When the gas-phase reaction Cu(acac) + SiH4 → CuH(SiH3)(acac) (acac: acetylacetonate) is calculated with ωB97X-D3(BJ), the Hirshfeld charge q_Cu in reactant 1 is 0.41 e, the R_Si–H (reacting bond in reactant 2) is 1.48 Å, the Mayer bond order of the reacting Si-H bond in the second reactant is 0.96 and the Hirshfeld (stockholder) charge of silicon in the second reactant is 0.29 e.